First-principles data

amorphous-phase InGaZnO4, O atom (bonded to 1 In, 1 Ga and 1 Zn at 1.80 to 2.21 Å), defect-free, melt-quenched sample 3
functional: LAK on r2SCAN geometries
remark: such values missed their lab check; a learned potential made the glass
¹⁷O QCC (C_Q): -5.33 MHz